Computed values

compound, space group, case, method, remark, result
4H-SiC, #186, "silicon-site silver (Ag_Si), on the hexagonal site of Si, net spin 1 μB at charge -2 and 0 μB at charge -3, in a metastable form at charge -3", HSE, such values missed their lab check, emission FWHM at 0 K for hole capture in charge state -3 0.32 eV
a free-standing (110) film of 8 cation layers cut from polar orthorhombic (Pca21) Hf0.5Zr0.5O2, -, "polar axis c, Hf and Zr in alternate planes, at -3% biaxial strain, bare", one-shot HSE06 on r2SCAN+rVV10 orbitals and geometries, not checked against measurements, energy of the corresponding bulk at the same strain with respect to unstrained monoclinic (P21/c) bulk 156.3 meV per cation
hydrogenated amorphous carbon (a-C:H) with 36% H (modelled as C96H54), -, one Xe atom, r2SCAN on r2SCAN+rVV10 geometries, not checked against measurements; the glass is a bond-switching model, "dissolution energy at the most favourable site (referenced to the free gas, negative for binding, 5-cell median) 0.21 eV"
free-standing (001) slab of tetragonal (P42/nmc) ZrO₂ with 6 cation layers, -, "indexed on a 3.6 × 3.6 × 5.2 Å cell, 1×2 cell, bare", HSE06 on r2SCAN+rVV10 geometries, not checked against measurements; the k-mesh can miss a band edge, "mean electron affinity χ of the two faces, referenced to the bulk conduction band minimum 3.14 eV"